DFT results

Formula, Space group, System, Method, Result
In8Co2AuAg, "P422, no. 89", -, PBEsol, volume 19.6 Å³ per atom
ordered Mg0.375Zn0.625O, "Cm, no. 8", biaxially strained by -2.25% in the (100) plane, rigid-ion Morse (force field), "energy relative to the unstrained cell 6.816 meV/atom; mean in-plane stress, positive in tension -4.275 GPa"
Ag2Te, "Cmce, no. 64", -, r2SCAN+rVV10, density of states within about 0.2 eV of the Fermi level 0.075 states/eV per atom; energy relative to the P21/c structure 50.16 meV/atom
zincblende AlP, -, shear strain of +2.25% between the [110] and [001] directions, PET-OMAD-S (machine-learned potential), lowest optical phonon at the zone centre (negative if imaginary) 429.2 cm⁻¹